Computed values

r²SCAN predicts that an O atom (bonded to 1 In and 2 Ga; 2.67 Å from the defect) at an O vacancy holding one H (charge +1; as H on metal; the missing O was bonded to 2 In and 1 Ga; nearest metals Ga at 1.9 Å, In at 2.1 Å, In at 2.5 Å, Ga at 3.3 Å and In at 3.7 Å) in low-density a-InGaZnO4 (ρ = 4.75 g/cm³) (remark: not checked against measurements; a learned potential made the glass; without the cell's charged background, about 0.2 eV higher per unit of positive charge; with the core hole its sign may differ) has an initial-state chemical shift of the O 1s binding energy from its mean in the defect-free film of 0.22 eV and an initial-state chemical shift of the O 1s XPS binding energy from the same atom's defect-free value of 0.27 eV.

r²SCAN predicts that an O atom (bonded to 3 In; 3.01 Å from the defect) at an O vacancy holding two H (charge 0; as two H on metals; the missing O was bonded to 3 In; nearest metals In at 2.0 Å, In at 2.2 Å, In at 2.5 Å, Zn at 2.6 Å and In at 3.6 Å) in amorphous In-Ga-Zn-O (In:Ga:Zn = 3:1:1) (remark: not checked against measurements; a learned potential made the glass; with the core hole its sign may differ) has an initial-state chemical shift of the O 1s binding energy from its mean in the defect-free film of -0.12 eV and an initial-state chemical shift of the O 1s XPS binding energy from the same atom's defect-free value of 0.01 eV.

r²SCAN gives an O atom (bonded to 2 In, 1 Ga and 1 Zn; to 2 In and 1 Ga without the defect; 3.03 Å from the defect) at an O vacancy (charge +2; the missing O was bonded to 2 In, 1 Ga and 1 Zn; nearest metals In at 2.2 Å, Ga at 2.3 Å, In at 2.3 Å, Zn at 2.9 Å and Zn at 3.4 Å) in amorphous In-Ga-Zn-O (In:Ga:Zn = 2:1:3) (remark: not checked against measurements; a learned potential made the glass; includes a lasting rearrangement of the glass; without the cell's charged background, about 0.2 eV higher per unit of positive charge; with the core hole its sign may differ) an initial-state chemical shift of the O 1s binding energy from its mean in the defect-free film of -0.12 eV and an initial-state chemical shift of the O 1s XPS binding energy from the same atom's defect-free value of 0.25 eV.

r²SCAN predicts that an O atom (bonded to 1 In, 1 Ga and 1 Zn; 3.79 Å from the defect) at interstitial H (charge -1; as a hydroxyl; nearest metals Zn at 2.3 Å, Zn at 2.5 Å, In at 2.8 Å, In at 2.8 Å and Zn at 2.9 Å) in amorphous In-Ga-Zn-O (In:Ga:Zn = 3:1:2) (remark: not checked against measurements; a learned potential made the glass; it may ionize in a larger cell; metals trap two of the electrons, and in HSE06 such forms are almost never as stable as charge +1; without the cell's charged background, about 0.2 eV higher per unit of positive charge; with the core hole its sign may differ) has an initial-state chemical shift of the O 1s binding energy from its mean in the defect-free film of 0.03 eV and an initial-state chemical shift of the O 1s XPS binding energy from the same atom's defect-free value of 0.26 eV.

r²SCAN predicts that an O atom (neighbours Ga at 1.88 Å (which has 4 O), Zn at 1.96 Å (3 O), Zn at 2.06 Å (4 O), Zn at 2.17 Å (4 O); 2.98 Å from the defect) at an O vacancy holding one H (charge -1; as H on metal; the missing O was bonded to 1 In, 1 Ga and 2 Zn; nearest metals Zn at 2.0 Å, Ga at 2.0 Å, In at 2.1 Å, Zn at 2.3 Å and Zn at 3.4 Å) in amorphous In-Ga-Zn-O (In:Ga:Zn = 1:1:2) (remark: not checked against measurements; a learned potential made the glass; it may ionize in a larger cell; metals trap two of the electrons, and in HSE06 such forms are almost never as stable as charge +1; without the cell's charged background, about 0.2 eV higher per unit of positive charge; with the core hole its sign may differ) has an initial-state chemical shift of the O 1s binding energy from its mean in the defect-free film of 0.75 eV and an initial-state chemical shift of the O 1s XPS binding energy from the same atom's defect-free value of 0.57 eV.

r²SCAN gives an O atom (bonded to 1 In and 3 Zn; 3.09 Å from the defect) at an O vacancy (charge +2; the missing O was bonded to 1 In and 3 Zn; nearest metals Zn at 1.8 Å, Zn at 2.4 Å, Zn at 2.5 Å, Zn at 2.9 Å and In at 3.2 Å) in amorphous In-Ga-Zn-O (In:Ga:Zn = 5:1:6) (remark: not checked against measurements; a learned potential made the glass; without the cell's charged background, about 0.2 eV higher per unit of positive charge; with the core hole its sign may differ) an initial-state chemical shift of the O 1s binding energy from its mean in the defect-free film of 0.37 eV and an initial-state chemical shift of the O 1s XPS binding energy from the same atom's defect-free value of -0.06 eV.

r²SCAN predicts that an O atom (bonded to 1 In and 2 Ga; 2.95 Å from the defect) at an O vacancy holding one H (charge +1; as H on metal; the missing O was bonded to 1 In, 1 Ga and 1 Zn; nearest metals Ga at 2.0 Å, Zn at 2.0 Å, In at 2.2 Å, In at 3.2 Å and In at 3.3 Å) in amorphous In-Ga-Zn oxide (In:Ga:Zn = 4:2:3) (remark: not checked against measurements; a learned potential made the glass; includes a lasting rearrangement of the glass; without the cell's charged background, about 0.2 eV higher per unit of positive charge; with the core hole its sign may differ) has an initial-state chemical shift of the O 1s binding energy from its mean in the defect-free film of 0.33 eV and an initial-state chemical shift of the O 1s XPS binding energy from the same atom's defect-free value of 0.23 eV.

r²SCAN predicts that an O atom (bonded to 2 In and 2 Ga; 3.06 Å from the defect) at interstitial H (charge -1; as a hydroxyl; nearest metals In at 2.6 Å, Ga at 2.6 Å, Ga at 2.8 Å, In at 2.8 Å and In at 3.1 Å) in amorphous In-Ga-Zn-O (In:Ga:Zn = 10:1:1) (remark: not checked against measurements; a learned potential made the glass; it may ionize in a larger cell; metals trap two of the electrons, and in HSE06 such forms are almost never as stable as charge +1; includes a lasting rearrangement of the glass; without the cell's charged background, about 0.2 eV higher per unit of positive charge; with the core hole its sign may differ) has an initial-state chemical shift of the O 1s binding energy from its mean in the defect-free film of -0.08 eV and an initial-state chemical shift of the O 1s XPS binding energy from the same atom's defect-free value of 0.24 eV.